1. C15H14N2O2 (P-1): r²SCAN+rVV10 electron effective mass 4.10 m₀